With DFT (PBEsol), we obtain for cubic Sr2BiTaO6 (Fm-3m, cubic) a lowest optical phonon frequency at Γ (imaginary shown as negative) of -206.4 cm⁻¹.
With DFT (LDA), we obtain for Zr3MoCN3 (P4/mmm) (remark: doubtful: it includes the strain energy of another functional's geometry) a heat of formation of -1.50 eV/atom.
Calculations on Pb2ZnSnTe4 (P2/m) (on the lattice of Pb2CdSnTe4) with DFT (r2SCAN) yield an electronic density of states near the Fermi level (within about 0.2 eV) of 0.118 states/eV per atom.
Calculations on monoclinic Cs2CaCd2S4 (C2/m, monoclinic) with PET-OMAD-S (machine-learned potential) yield a V/N of 27.9 Å³ per atom.
With hybrid DFT (HSE06), we obtain for orthorhombic Cs4Ca2Cl4IBr3 (Amm2, orthorhombic) (+1% [010] uniaxial strain) a maximum first-shell Cl–neighbour separation r_max of 2.743 angstrom and a mean transverse strain ε_trans of -0.260 %.
Calculations on monoclinic HfMoZr4N6 (Pm, monoclinic) (+1.2% [001] uniaxial strain) with DFT (r2SCAN) yield an a-axis length of 5.532 angstrom, a b-axis length of 3.205 angstrom, a c-axis length of 7.926 angstrom, a crystal density of 8.548 g/cm^3, a mean distance to the closest neighbouring atom of 2.237 angstrom and a shortest Zr–X distance (X in the first shell) of 2.239 angstrom.
Calculations on tetragonal Mn5Fe2Co7 (P4/mmm, tetragonal) with PET-OMat-S (machine-learned potential) yield a lowest optical phonon frequency at Γ (imaginary shown as negative) of 62.76 cm⁻¹.
With PBEsol+D3, we obtain for cubic CaSiO3 perovskite (Pm-3m) (-1.5% uniaxial strain along [001]) a reciprocal of the direction-averaged inverse hole effective mass of 0.863 m0, a strain energy Es of 2.090 meV/atom and a uniaxial stress (tension positive) of -5.027 GPa.
With hybrid DFT (HSE06), we obtain for orthorhombic Pd2ZrPb3 (Fmm2, orthorhombic) an incompressibility of 88 GPa.
With rev-vdW-DF2, we obtain for tetragonal Li2Bi2ZrO4Se2 (I4/mmm, tetragonal) an effective mass of electrons of 0.26 m0.
Calculations on orthorhombic RhAuCu4 (Pmmm, orthorhombic) ((001) in-plane biaxial strain of -3%) with PET-OMAD-S (machine-learned potential) yield a V/N of 12.5 Å³ per atom.
Calculations on CdSnMg2Te4 (I-4) with DFT (PBEsol) yield a heat of formation of -0.46 eV/atom.
With DFT (LDA), we obtain for trigonal WTi2O6 (P-31m, trigonal) (remark: doubtful: it includes the strain energy of another functional's geometry) a heat of formation of -2.95 eV/atom.
With DFT (PBEsol), we obtain for orthorhombic Ca3YNP2 (Immm, orthorhombic) a ΘD (elastic) of 474.6 K.
With DFT (r2SCAN), we obtain for rhombohedral Sr2Pt (R-3m, rhombohedral) a heat of formation of -0.68 eV/atom.
Calculations on orthorhombic TiZr2C2 (Immm, orthorhombic) (ε_biax = +3% in the (001) plane, all other strains zero) with r²SCAN+SOC yield an electronic density of states near the Fermi level (within about 0.2 eV) of 0.515 states/eV per atom.